Computed values

LAK predicts that Pb5CdTe6 (space group C2/m) has a hole effective mass m$_{h}$* harmonically averaged over directions of 0.261 m_0.

LAK predicts that a free-standing 2D crystal of ordered Mo$_{0.25}$W$_{0.75}$O$_{2}$ has a hole effective mass m$_{h}$* harmonically averaged over directions of 0.793 m_0.

DFT (PBEsol) gives Y2Sc2AlN5 (space group Cm) a hole effective mass m$_{h}$* harmonically averaged over directions of 0.549 m_0.

GFN1-xTB (tight binding) gives WMo3S6Se2 (space group Cm) (remark: doubtful: it relaxed to a cell whose proportions differ from the given one's by over 8%) a hole effective mass m$_{h}$* harmonically averaged over directions of 0.929 m_0, a shear modulus (VRH average) of 27.40 GPa, an E$_{VRH}$ of 70.22 GPa and a Poisson's ratio (Hill) of 0.282.

DFT-LDA predicts that Zn3InGaO6 (space group R3m) (+2% uniaxial strain along [0001]) has a hole effective mass m$_{h}$* harmonically averaged over directions of 0.809 m_0.

PBE+U gives Mg2TiGeO6 (space group R3) (-2.4% biaxial strain in the (10-10) plane, other dimensions held) (remark: doubtful) a hole effective mass m$_{h}$* harmonically averaged over directions of 1.706 m_0.

PBE+U predicts that ordered Zn$_{0.5}$Cd$_{0.5}$CuF$_{4}$ (space group No. 67) has a hole effective mass m$_{h}$* harmonically averaged over directions of 1.663 m_0 and a maximum local spin moment of 0.778 μ_B.

RPBE gives LiNa$_{2}$S$_{3}$ (space group No. 38) (-2% biaxial strain parallel to (001)) a hole effective mass m$_{h}$* harmonically averaged over directions of 0.909 m_0.

DFT (PBE) predicts that Rb$_{2}$N$_{2}$O$_{3}$Se$_{2}$S (space group No. 6) (+0.8% biaxial strain parallel to (001)) (remark: doubtful) has a hole effective mass m$_{h}$* harmonically averaged over directions of 3.117 m_0.

GLLB-SC predicts that β-SbO$_{2}$ has a hole effective mass m$_{h}$* harmonically averaged over directions of 1.673 m_0.

DFT-LDA predicts that ordered Hf$_{0.25}$Zr$_{0.75}$O$_{2}$ (space group No. 6) has a hole effective mass m$_{h}$* harmonically averaged over directions of 2.286 m_0.

DFT (PBE) predicts that rutile TiO$_{2}$ (space group No. 136) (shear strain of +1.5% between the [001] and [100] directions) has a hole effective mass m$_{h}$* harmonically averaged over directions of 3.407 m_0, a strain energy per atom of 0.863 meV atom⁻¹ and a shearing stress of 1.728 GPa. Experiment gives unstrained TiO2 (anatase, I41/amd) a hole mass of 0.8 m_e.

DFT (PBE) gives Hg$_{6}$CdCaS$_{8}$ (space group No. 111) (under 8 GPa) a hole effective mass m$_{h}$* harmonically averaged over directions of 0.198 m_0.

DFT (PBE) gives SnHfPb$_{2}$O$_{6}$ (space group No. 123) a hole effective mass m$_{h}$* harmonically averaged over directions of 0.497 m_0.

r2SCAN+D3(BJ) gives ordered WS$_{0.75}$Se$_{1.25}$ (space group No. 156) (+2% biaxial strain parallel to (0001)) a hole effective mass m$_{h}$* harmonically averaged over directions of 0.686 m_0, a strain energy per atom of 12.27 meV atom⁻¹ and an avg. in-plane stress (+ = tension) of 4.968 GPa.

DFT (PBEsol) predicts that cubic Ba2BiTaO6 (space group Fm-3m) (+3% uniaxial strain along [111]) has a hole effective mass m$_{h}$* harmonically averaged over directions of 0.364 m_0, a strain energy per atom of 3.139 meV atom⁻¹ and an applied uniaxial stress (σ > 0 for tension) of 1.930 GPa.